formula; theory; remark; energy relative to the P213 structure [meV/atom]
CsCl-type CoSi; TPSS; doubtful: it includes the strain energy of another functional's geometry; 175.9
rutile-type SiO2; r2SCAN; doubtful: it includes the strain energy of another functional's geometry; 131.3